DFT results

r2SCAN predicts that F(i) diffusion in cubic Nb in Im-3m, cubic (at the highest saddle for diffusion in three dimensions, F next to 4 Nb) has a minimum F-Nb distance of 2.14 Å, a shortest distance from F to any Nb site of the undistorted host lattice of 1.86 Å and a jump length of F of 1.66 Å.